Computed values

- AsSBr (P-1), at 4 GPa: rVV10 volume 23 Å³ per atom